Computed values

(010)-oriented monoclinic ZrO$_2$ between two (001)-oriented TiN electrodes with O added at an areal density of 5.5 nm⁻², interstitial B (1.2 Å outside the electrode's outer plane; nearest its centre are B at 0.0 Å, O at 1.4 Å and O at 1.4 Å) in a stack / PBEsol on r²SCAN geometries (remark: atoms' shifts narrowly missed their lab check; one small model of the interface; includes a wider rearrangement of the stack) / initial-state Ti 2p binding-energy shift caused by the defect (one atom 2.9 Å from the defect's centre, the higher in value of 2 sorts there): -0.17 eV / initial-state O 1s binding-energy shift caused by the defect (one atom 2.9 Å from the defect's centre): -0.06 eV / initial-state O 1s binding-energy shift caused by the defect (one atom 3.0 Å from the defect's centre): 0.05 eV / initial-state N 1s binding-energy shift caused by the defect (one atom 3.0 Å from the defect's centre): 0.12 eV / initial-state Zr 3d binding-energy shift caused by the defect (one atom 3.1 Å from the defect's centre): 0.29 eV / initial-state Zr 3d binding-energy shift caused by the defect (one atom 3.3 Å from the defect's centre): 0.34 eV